Substitutional Pd on the Si site in 4H-CSi (4H polytype, hexagonal (h) Si site, charge -1, 3 unpaired electrons, no free-carrier scattering, averaged over directions) was studied in r2SCAN + T-matrix and Boltzmann transport (remark: this method missed its lab check on dopants that give free carriers; the defect's scattering is probably a little low; leaves out scattering by the defect's spin or reorientation), where its critical defect concentration for a 10% drop in κL at 300 K equals 1.4e+18 per cm³ and its critical defect concentration for a 50% drop in κL at 300 K equals 4.7e+19 per cm³.